β-Si3N4(0001) with 6.0 OH and 6.0 NH per nm², N atom (in C10H31N5Ta, which has no bond to the surface; bonded to H, 2 C and Ta; donating an H bond to O) of reacted Ta(NMe2)5 (turned into C10H31N5Ta (with H from the slab, with no bond to the surface)), coverage 0.67 per nm²
functional: r²SCAN ΔSCF on r²SCAN+rVV10 geometries
remark: its lab check passed, but had no case like this; the surface is metastable, as it has a lower form; other products may be lower
EB(N 1s) (adsorbate-free surface E_vac = 0, calibrated to one experimental line): 405.15 eV
EB(N 1s) − EB(substrate N 1s): 2.32 eV
initial-state term of ΔEB(N 1s) relative to the substrate line: 1.65 eV
N 1s final-state shift vs. the substrate line: 0.67 eV

bare monoclinic-phase HfO2 (001) substrate, N atom (in C4H13N2Si; bonded to 2 C and Si) of reacted SiH(NMe2)3 (split into C4H13N2Si (on Hf and O) and C2H6N (on Hf)), coverage 0.95 per nm²
functional: HSE06 ΔSCF on r²SCAN+rVV10 geometries
remark: its lab check passed, but had no case like this; the surface is metastable, as it has a lower form; other products may be lower
EB(N 1s) (adsorbate-free surface E_vac = 0, calibrated to one experimental line): 404.06 eV